DFT results

SrGaSiH (P3m1), -1.2% biaxial strain in the (10-10) plane
functional: SOGGA
E<sub>strain</sub>: 2.022 meV per atom
avg. in-plane stress (+ = tension): -1.489 GPa